First-principles data

DFT-PBE run on caesium silver antimony iodide (Cs2AgSbI6) in P4/mmm finished: minimum optical phonon frequency ω_min at the Γ point (imaginary modes negative) = -46.28 cm-1
PET-MAD-S 1.6 (machine-learned potential) run on CsCdI2Br in Pmmm, +1.2% uniaxial strain along [010] finished: minimum optical phonon frequency ω_min at the Γ point (imaginary modes negative) = 26.57 cm-1